Simulation summary

| crystal | symmetry | method | bulk modulus B [GPa] |
|---|---|---|---|
| NbNiCuAl | I-4m2, No. 119 | MACE-MPA-0 (machine-learned potential) | 175 |